Computed values

PBEsol gives cubic TiCu2Zn in F-43m a volume of 12.9 Å³/atom.
PBEsol gives tetragonal Rb2ZnGeS4 in I-42m an electron effective mass of 0.64 m_e.